Crystal & Space group & Theory & Superconducting critical temperature from the anisotropic Eliashberg equations with spin-orbit interaction [K] \\
\hline
TiReTc$_{2}$ & Fm-3m & anisotropic Eliashberg theory in PBEsol, with spin-orbit coupling & 8.9 \\
BaHg & Pm-3m & anisotropic Eliashberg theory in PBEsol, with spin-orbit coupling & 0.3 \\
TaNb & Pm-3m & anisotropic Eliashberg theory in PBEsol, with spin-orbit coupling & 10.9 \\
LiPdTl₂ & #225 & anisotropic Eliashberg theory in PBEsol, with spin-orbit coupling & 1.2 \\
Ra2Mg & I4/mmm & anisotropic Eliashberg theory in PBEsol, with spin-orbit coupling & 0.0 \\